DFT results

Within DFT-PBEsol, a (101) slab of Au$_5$Sn$_4$ intermetallic [I4/m] (11.3 Å film) is found to have a surface energy per unit area of 0.5 J/m².

Within DFT-r2SCAN, the Co$_\text{Ru}$ defect in YRuGa$_5$ intermetallic [P4/mmm] (1 in 4) is found to have an average DOS within approximately ±0.4 eV of the Fermi level of 0.305 states/eV per atom.